Simulation summary

Calculations on N2H4 adsorbed on Ru(0001) precovered with 1.9 chd per nm² (1.59 nm² cell, chd: 1,3-cyclohexadiene) with rev-vdW-DF2 (remark: this method missed its lab check on clean surfaces) yield an adsorption energy (negative values indicate binding) of -1.25 eV.